Simulation summary

- clean silicon (001) surface with a 2×1 reconstruction, reaction Si3H8(g) → Si3H7* + H* (dissociative adsorption) at the two atoms of one dimer (bare Si and bare Si), 2.36 nm² cell: transition-state theory on rev-vdW-DF2//r2SCAN+rVV10 (remark: r2SCAN+rVV10 missed its lab check on barriers; a lower path may exist) log10 of the rate of crossing the barrier in s⁻¹ (from the gas at 1 Torr, per free site, 400 °C) 3.0, log10 of the rate of crossing the barrier in s⁻¹ (from the gas at 1 Torr, per free site, 600 °C) 2.3, log10 of the rate of crossing the barrier in s⁻¹ (from the gas at 1 Torr, per free site, 800 °C) 1.9, log10 of the rate of crossing the barrier in s⁻¹ (from the gas at 1 Torr, per free site, 1000 °C) 1.6, log10 of the rate constant of crossing the barrier in s⁻¹ (from the adsorbed state, 400 °C) 9.5, log10 of the rate constant of crossing the barrier in s⁻¹ (from the adsorbed state, 600 °C) 10.0
- SiO2 (amorphous, free surface OH: 1.4 nm⁻²), etch step (*O)3Si(OH) + HCl(g) → (*O)3SiCl + H2O(g) (HCl replacing OH), at the Si that starts bonded to O at 1.62, O at 1.63, O at 1.65 and O at 1.66 Å, whose 1.62 Å bond breaks, 1.45 nm² cell: transition-state theory on r2SCAN+rVV10 (remark: this method missed its lab check on barriers; one patch of a glass that a learned potential made; one site of one small amorphous model; the surface is metastable, as it has a lower form) log10 of the rate of crossing the barrier in s⁻¹ (from the gas at 1 Torr, per free site, 25 °C) -10.3, log10 of the rate of crossing the barrier in s⁻¹ (from the gas at 1 Torr, per free site, 250 °C) -4.9, log10 of the rate of crossing the barrier in s⁻¹ (from the gas at 1 Torr, per free site, 600 °C) -1.9, log10 of the rate constant of crossing the barrier in s⁻¹ (from the adsorbed state, 25 °C) -6.8, log10 of the rate constant of crossing the barrier in s⁻¹ (from the adsorbed state, 250 °C) 1.1, log10 of the rate constant of crossing the barrier in s⁻¹ (from the adsorbed state, 600 °C) 5.2